Computed values

GGA-PBEsol predicts that IrRhNi2Al4 [P4/mmm] has a bulk modulus K of 199 GPa. MACE-MPA-0+D3(BJ) (machine-learned potential) predicts that Bi12SnO20 [I23] has a bulk modulus K of 55 GPa. GGA-PBEsol predicts that Pt3Cu4Al [R3m] has a bulk modulus K of 196 GPa. SevenNet-0 (machine-learned potential) predicts that SrMg2PtGa [I4mm] has a bulk modulus K of 40 GPa. GGA-PBEsol predicts that TiTa4W5 [P4/mmm] has a bulk modulus K of 251 GPa. MACE-MPA-0 (machine-learned potential) gives Ni4PdAg3 [Fmmm] a bulk modulus K of 125 GPa. PET-OMat-S (machine-learned potential) predicts that CoPt3Cu2 [Pmm2] has a bulk modulus K of 190 GPa. r²SCAN gives CoCu7 [P21/m] (remark: doubtful) a bulk modulus K of 164 GPa. GGA-PBEsol predicts that CaH2PbO2Br2 [Cm] has a bulk modulus K of 33 GPa. GGA-PBEsol gives ordered ZnS0.25Te0.75 [Cm] a bulk modulus K of 55 GPa. GGA-PBEsol predicts that ordered Mg0.2Hg0.4Zn0.4Se [I-4m2] has a bulk modulus K of 55 GPa. PET-OMat-S+D3(BJ) (machine-learned potential) gives Ti2PtS4Se2 [Cm] a bulk modulus K of 43 GPa. SevenNet-l3i5 (machine-learned potential) predicts that MgAuSb [F-43m] has a bulk modulus K of 70 GPa. GFN1-xTB (tight binding) gives In3As2P [Cmc21] a bulk modulus K of 58 GPa. SevenNet-l3i5 (machine-learned potential) predicts that Zr4CuSe4S4 [F-43m] has a bulk modulus K of 59 GPa. GGA-PBEsol gives CaMn4Ge6 [I-42m] a bulk modulus K of 125 GPa. rVV10 gives HfPt3S8 [C2/m] a bulk modulus K of 43 GPa. MACE-MPA-0+D3(BJ) (machine-learned potential) predicts that NaZn2GaO4 [I-42m] has a bulk modulus K of 106 GPa. r²SCAN gives Zr4Ta2Si5 [C2/m] a bulk modulus K of 102 GPa. MACE-MPA-0 (machine-learned potential) predicts that Ba4ZrTa2RuO12 [R-3m] has a bulk modulus K of 119 GPa. GGA-PBEsol gives BaAl2Ge2 [Fmmm] a bulk modulus K of 50 GPa. DFT-LDA gives Bi2SSe2 [C2/m] a bulk modulus K of 45 GPa. SevenNet-0 (machine-learned potential) gives YNbO4 [I41/amd] a bulk modulus K of 121 GPa. GGA-PBEsol gives SrCaZnP2 [Cmc21] a bulk modulus K of 55 GPa.